Calculated properties

Q: What does ωB97M-V//ωB97X-D3(BJ) give for gas-phase oxidative addition of CH<sub>3</sub>CH<sub>2</sub>I at Ir(hfac)(CO)<sub>2</sub> to form Ir(C<sub>2</sub>H<sub>5</sub>)(hfac)I(CO)<sub>2</sub> (hfac: hexafluoroacetylacetonate) (remark: this method missed its lab check on activation energies; backside and radical paths weren't searched)?
A: The singlet TS enthalpy relative to isolated reactants (T = 298 K) is 145.2 kJ/mol.

Q: What does RPBE//rev-vdW-DF2 give for NH<sub>2</sub>* on Al/Cu-terminated η2-CuAl(001) (b < c < a) (1.23 nm² cell) (remark: not checked against measurements; the surface itself rearranges; at best metastable in rev-vdW-DF2; may be far too high, as forms that rebuild the surface were set aside)?
A: The average formation energy per adsorbed species at 9.7 per square nanometre, relative to NH<sub>3</sub> and H<sub>2</sub> in the gas phase is -0.25 eV.

Task: estimate the r2SCAN result for an O atom (bonded to 1 In and 2 Ga; 3.31 Å from the defect) (the higher in coupling of 2 such) at interstitial H (charge -1; as a hydroxyl; nearest metals Ga at 2.4 Å, Ga at 2.5 Å, In at 2.6 Å, Ga at 2.8 Å and In at 3.2 Å) in amorphous In-Ga-Zn oxide (In:Ga:Zn = 2:3:1) (remark: such values missed their lab check; a learned potential made the glass; the structure isn't a minimum in HSE06; metals trap two of the electrons, and in HSE06 such forms are almost never as stable as charge +1).
Answer: ¹⁷O QCC (C_Q) 6.56 MHz and asymmetry parameter η of the electric field gradient tensor 0.07

Q: What does PBEsol on HSE06 geometries give for a defect pair of a vanadium substitutional on Si and a C interstitial in 4H-SiC (4H polytype, charge +1, spin 1, on the quasi-cubic site of Si, about C3v symmetry, nucleus: Si with 4 C at 1.85 to 1.96 Å and 1 V at 2.58 Å, 2.58 Å from the atom with the most spin, mean of 3 alike) (remark: the ground state is unsure; the isotropic part lacks core polarization)?
A: The isotropic ²⁹Si hyperfine parameter A<sub>iso</sub> is -11.2 MHz and the ²⁹Si anisotropic HFCC A<sub>aniso</sub> (A∥ = A<sub>iso</sub> + 2A_aniso) is -1.63 MHz.